Computed values

- ScAlN2 (No. 26): r²SCAN E_form -1.7 eV/atom
- Ba6NiIn2 (No. 189): PBEsol G 4 GPa, elastic modulus (E) 12 GPa